Q: What does r2SCAN+rVV10 give for In4LaCsI8 (No. 82)?
A: The formation energy is -1.02 eV atom⁻¹.

Task: estimate the r2SCAN result for MgHf6N8 (Fm-3m).
Answer: formation energy -1.78 eV atom⁻¹

Task: estimate the r2SCAN result for Ga2CoLi4 (No. 166) (no spin).
Answer: formation energy -0.15 eV atom⁻¹

Q: What does r2SCAN give for MoWMgN4 (No. 10)?
A: The formation energy is -0.78 eV atom⁻¹.

Q: What does r2SCAN give for Rh2BaSb2 (No. 139)?
A: The formation energy is -0.77 eV atom⁻¹.

Q: What does r2SCAN+rVV10 give for Cu3Rb2Se3 (No. 63)?
A: The formation energy is -0.61 eV atom⁻¹.

Task: estimate the r2SCAN result for Sn2Co3V2 (No. 160).
Answer: formation energy -0.05 eV atom⁻¹

Q: What does r2SCAN+U give for MoLaO3 (No. 62)?
A: The formation energy is -2.96 eV atom⁻¹.

Task: estimate the r2SCAN result for ScYLiNaSeS3 (No. 160).
Answer: formation energy -2.00 eV atom⁻¹

Q: What does r2SCAN give for HfAlTe3 (No. 148)?
A: The formation energy is -0.69 eV atom⁻¹.

Q: What does r2SCAN+rVV10 give for LiGe2SbTe4 (No. 160)?
A: The formation energy is -0.26 eV atom⁻¹.

Task: estimate the r2SCAN result for Ti5Be2MgCN6 (No. 160).
Answer: formation energy -1.54 eV atom⁻¹

Q: What does r2SCAN give for ZnIr3YCa (No. 160)?
A: The formation energy is -0.65 eV atom⁻¹.

Q: What does r2SCAN give for AuAg3Mg4Sb4 (No. 120)?
A: The formation energy is -0.29 eV atom⁻¹.

Q: What does r2SCAN+rVV10 give for Pb15TiO17 (Pmm2)?
A: The formation energy is -1.47 eV atom⁻¹.

Q: What does r2SCAN give for BeLi18Cl20 (No. 111)?
A: The formation energy is -2.03 eV atom⁻¹.

Q: What does HSEsol give for MgAuSeI (Pmc21)?
A: The formation energy is -0.75 eV atom⁻¹.

Task: estimate the r2SCAN+rVV10 result for HfSc2MgDy6S14 (No. 6).
Answer: formation energy -2.26 eV atom⁻¹

Q: What does r2SCAN+U give for NiZnCu2O4 (No. 13)?
A: The formation energy is -1.09 eV atom⁻¹.

Task: estimate the HSEsol result for fergusonite NbYO4.
Answer: formation energy -3.39 eV atom⁻¹

Q: What does r2SCAN give for PtBaSi3 (No. 107)?
A: The formation energy is -0.64 eV atom⁻¹.

Q: What does rev-vdW-DF2 give for Ge5Te2 (No. 115)?
A: The formation energy is 0.04 eV atom⁻¹.

Task: estimate the r2SCAN+rVV10 result for Bi2O3F (No. 224).
Answer: formation energy -1.37 eV atom⁻¹

Task: estimate the r2SCAN result for CoNiAgO4 (No. 4).
Answer: formation energy -0.96 eV atom⁻¹